Computed values

| Compound | Space group | Case | Method | Remark | Energy of formation [eV/atom] | experiment |
|---|---|---|---|---|---|---|
| GeSb2Se2Te2 | R3m | sheet, 1 layer | PET-OMat-S (machine-learned potential) | doubtful: it includes the strain energy of another functional's geometry | -0.1 | - |
| BiSbS₂I₂ | Pmn2₁ | two-dimensional crystal, 1 monolayer | SevenNet-0 (machine-learned potential) | doubtful: it includes the strain energy of another functional's geometry | -0.4 | - |
| ordered W₀.₂₅Mo₀.₇₅Se₂ | Pmm2 | - | optB88-vdW | doubtful: it includes the strain energy of another functional's geometry | -0.6 | - |
| B2 MgRh | - | - | rVV10 | doubtful: it includes the strain energy of another functional's geometry | -0.5 | - |
| Ge₂RhVTe₆ | R3 | two-dimensional crystal, 1 monolayer | PBE+D3(BJ) | - | -0.1 | - |
| BiSb₅Se₉ | - | two-dimensional crystal | PET-OMAD-S (machine-learned potential) | - | -0.3 | - |
| tetragonal hafnium dioxide | - | - | DFT (LDA) | doubtful: it includes the strain energy of another functional's geometry | -4.0 | HfO2 (phase not stated): formation enthalpy = -3.84 eV/atom (298 K) |
| tetradymite-type Bi₂Se₂Te | - | two-dimensional crystal, 1 monolayer | DFT-PBE | doubtful: it includes the strain energy of another functional's geometry | -0.3 | - |
| Hf₂RuNi | P4/mmm | - | DFT-PBE | - | -0.6 | - |
| Sr₂H₃NO₆ | P6̄2m | - | PW91 | - | -1.7 | - |
| TiV₂C₃ | Immm | - | PET-MAD-S 1.6 (machine-learned potential) | - | -0.7 | - |
| ordered PtTe₀.₂₅S₀.₂₅Se₁.₅ | Pm | - | PET-MAD-S 1.6 (machine-learned potential) | doubtful: it includes the strain energy of another functional's geometry | -0.4 | - |
| HfWTe₈ | P422 | - | PW91 | doubtful: it includes the strain energy of another functional's geometry | -0.2 | - |
| wurtzite-derived zinc silicon nitride | - | - | DFT-PBEsol | - | -0.9 | - |
| ordered Si₀.₃₇₅Ge₀.₆₂₅ | P4̄3m | - | DFT-PBEsol | - | 0.0 | - |
| ordered Sc₀.₄In₀.₂Al₀.₄N | R3̄m | - | DFT-PBEsol | - | -1.2 | - |